First-principles data

crystal  space group  case  functional  remark  magnetization M [μB/atom]
Ag1 Cu2 Ru1  I-4m2, tetragonal  -  AM05  -  0.09
NiAg3  P-6m2  -  r2SCAN  doubtful  0.10
Co1 Ru1 Si1  F-43m, cubic  -  LDA  -  0.40
Ir1 Sn1  P63/mmc, hexagonal  using the AuSn cell parameters  revPBE  -  0.00
Ni3 V1  I4/mmm, tetragonal  using the NbNi3 cell parameters  LDA  -  0.00
Ge1 Mo2 Si1  Fm-3m, cubic  using the Ru2GeSi cell parameters  PBEsol  -  0.00
Cu1 Ni1  P4/mmm, tetragonal  using the AuCu cell parameters  PBEsol  -  0.19
Ag1 Al1 Pt1 Ru1  I-4m2, tetragonal  using the TiRuAgAl cell parameters  LDA  doubtful  0.00
Ni2 Si1  I4/mmm, tetragonal  using the Pt2Si cell parameters  LDA  -  0.00
HfZrV2N4  Cmmm  on the lattice of HfZrTi2N4  PBEsol  -  0.30
Ag3 Fe1  Pm-3m, cubic  -  PW91  not the ground state  0.73
B2 CoGa  Pm-3m  on the lattice of CoAl  RPBE  -  0.06
Cl6 Fe1 Mg2  Fm-3m, cubic  -  r2SCAN  -  0.47
Ag1 C1 Ni3  Pm-3m, cubic  using the MgCNi3 cell parameters  r2SCAN  -  0.17
NiAg2Al  F-43m  on the lattice of NiCu2Al  PBE  -  0.00
Ni3 O1  P6322, hexagonal  -  LDA  -  0.09